Hf3TaFe4 (P4/mmm, tetragonal), (110) facet, film thickness 6.5 Å | DFT-r2SCAN | net magnetic moment μ: 0.51 μ_B/atom
A15 Nb3Te | rev-vdW-DF2 | average DOS within approximately ±0.4 eV of the Fermi level: 0.543 states/eV per atom